- CaSn2 (space group P-3m1): vdW-DF2 shear modulus (Hill average) 15.89 GPa, Young's modulus (Hill average) 40.70 GPa, elastic constant C11 59.24 GPa, elastic constant C12 22.06 GPa, elastic constant C13 20.00 GPa, elastic constant C33 41.01 GPa
- Nb3W2Mo2 (space group R-3m): PET-OMAD-S (machine-learned potential) shear modulus (Hill average) 72.94 GPa, Young's modulus (Hill average) 197.1 GPa, elastic constant C11 313.8 GPa, elastic constant C12 170.4 GPa, elastic constant C13 179.6 GPa, elastic constant C33 301.8 GPa